LaFeAl4(001) [Pmma], film thickness 13.8 Å by r2SCAN → average DOS within approximately ±0.2 eV of the Fermi level 0.635 states/eV per atom
CuSbS [Pnma], Sb-site Bi (Bi_Sb), 1 of 8 replaced by r2SCAN → unit cell dimension a 12.00 Å, b-axis lattice constant 4.008 Å, lattice parameter c 5.655 Å, mean distance between the dopant and its 4 nearest neighbours 2.836 Å, relative change in mean atomic volume 0.777 %
Ba2CoPtO6 [I4/mmm], W substituting for Pt, 1 in 4 by WC (remark: not the ground state) → average DOS within approximately ±0.4 eV of the Fermi level 0.516 states/eV per atom, degree of spin polarisation around E_F -71.50 %, total spin magnetic moment of the cell 17.85 Bohr magnetons, largest local magnetic moment (spin contribution) 2.762 Bohr magnetons
PbSe [P63/mmc], (10-10) surface, 10.9 Å film by HSE06 → ionization potential 4.84 eV
TaRuCoAl [F-43m], Co-site Ir (Ir_Co), 1 of 8 replaced by r2SCAN → average DOS within approximately ±0.4 eV of the Fermi level 0.316 states/eV per atom, degree of spin polarisation around E_F 95.89 %, total spin magnetic moment of the cell 8 Bohr magnetons, largest local magnetic moment (spin contribution) 1.483 Bohr magnetons
H3GaNF3 [C2], N-site P (P_N), 1 of 6 replaced by HSE06 → calculated widest DOS gap near the Fermi level E_F 6.199 eV, calculated energy separation between the highest filled and lowest empty states 6.199 eV
YTi2Rh3(110) [P4/mmm], film thickness 8.7 Å by r2SCAN+SOC → calculated energy gap 0.00 eV
Pt5Te [C2/m] by PBEsol → bulk modulus B 229 GPa
Mg3FeAl9Si5 [P31m] by LDA → average DOS within approximately ±0.4 eV of the Fermi level 0.257 states/eV per atom
Ca2ZrPd9 [P4/mmm] by LDA → average DOS within approximately ±0.4 eV of the Fermi level 0.702 states/eV per atom
PtNi2Cu3 [Cm], neutral antisite Ni on the Pt sublattice (Ni_Pt), periodic cell with 36 atoms by OFR2 (remark: doubtful: the cells may be in different spin or electronic states, so their differences needn't come from the stated change) → average DOS within approximately ±0.4 eV of the Fermi level 1.037 states/eV per atom, total spin magnetic moment of the cell 4.647 Bohr magnetons
V5Mn6Ge(010) [Cmmm], film thickness 12.0 Å by PBEsol (remark: doubtful) → surface energy 3.57 J/m2
Sc5SiTe4(100) [I4/m], film thickness 18.2 Å by HSE06 → work function φ 3.09 eV
SrNi2Si2N [I4/mmm], Sr-site Ba (Ba_Sr), 1 of 5 replaced by PBEsol → average DOS within approximately ±0.4 eV of the Fermi level 0.362 states/eV per atom
TiWCoRu5Al4 [Pmm2] by PET-OMat-S (machine-learned potential) → bulk modulus B 208 GPa
MnPbTeO6(11-20) [P312], film thickness 10.2 Å by r2SCAN (remark: not the ground state) → ionization potential 6.61 eV
Hf3ZrO8 [P-42m] by r2SCAN → volume 11.0 A^3/atom
Pd2AuCu2(001) [C2/m], film thickness 8.6 Å by r2SCAN → average distance from each atom to its closest neighbor 2.559 Å, separation of the film's two opposite outermost atomic planes 7.457 Å, shortest interatomic distance 2.544 Å
K4H3F [Pm-3m], F-site O (O_F), 1 of 4 replaced by r2SCAN → unit cell dimension a 5.539 Å, mean distance between the dopant and its 6 nearest neighbours 2.766 Å, relative change in mean atomic volume 0.374 %
NaGaGeS4 [I-4], Ge-site Fe (Fe_Ge), 1 of 4 replaced by LDA → total spin magnetic moment of the cell 4 Bohr magnetons, largest local magnetic moment (spin contribution) 3.021 Bohr magnetons
ScTeI [P3m1], sheet, number of layers: 1 by r2SCAN+D3(BJ) → calculated energy gap 1.73 eV
NiCuZnAl(110) [P4mm], film thickness 4.1 Å by HISS → work function φ 4.56 eV
AgTaO3 [P4/mbm] by SCAN+rVV10 → calculated energy gap 2.07 eV
Sr2N2I [C2/c], N-site P (P_N), 1 of 12 replaced by r2SCAN → unit cell dimension a 15.97 Å, b-axis lattice constant 4.316 Å, lattice parameter c 7.115 Å, average distance from the impurity site to its closest neighbour 1.663 Å, relative change in mean atomic volume 3.392 %
W6Mo3Cr3C7N5 [P1] by PBEsol+DMFT → largest screened d-shell local moment in the paramagnetic phase 0.189 Bohr magnetons, max. instantaneous d moment 1.901 Bohr magnetons, quasiparticle mass enhancement factor m*/m_b 1.110
K2Li4AsSb [Pmm2], Sb-site Si (Si_Sb), 1 of 4 replaced by HSE06 (remark: doubtful) → calculated widest DOS gap near the Fermi level E_F 0.620 eV
zircon-type YVO4, vanadium-site Sc (Sc_V), 1 of 6 replaced by r2SCAN → calculated widest DOS gap near the Fermi level E_F 2.860 eV, calculated energy separation between the highest filled and lowest empty states 0.000 eV [experimental value: undoped YVO4 (I41/amd): optical gap 4.0 eV (absorption edge, approximate)]
Ru2Al3 [I4/mmm], Al-site Ag (Ag_Al) (next to 6 Al and 8 Ru), 1 of 15 replaced by v2-sregTM → average DOS within approximately ±0.4 eV of the Fermi level 0.342 states/eV per atom
Sc2Ta3C4 [C2/m] by HSE06 → average DOS within approximately ±0.2 eV of the Fermi level 0.242 states/eV per atom
SnGe4Si [I-4m2] by PET-OMat-S (machine-learned potential) → Hill shear modulus 35.77 GPa, isotropic Young's modulus in the Voigt–Reuss–Hill (VRH) scheme 88.01 GPa, elastic stiffness coefficient c11 107.4 GPa, elastic stiffness coefficient c12 17.79 GPa, elastic stiffness coefficient c13 37.88 GPa, elastic stiffness coefficient c33 87.24 GPa
RbSr2BiO5 [Immm] by r2SCAN+D3(BJ) → volume 17.0 A^3/atom
MgMnRh2 [P4/mmm], neutral antisite Mn on the Rh sublattice (Mn_Rh), periodic cell with 32 atoms by r2SCAN → average DOS within approximately ±0.4 eV of the Fermi level 0.566 states/eV per atom, degree of spin polarisation around E_F 5.12 %, total spin magnetic moment of the cell 4.611 Bohr magnetons, largest local magnetic moment (spin contribution) 4.083 Bohr magnetons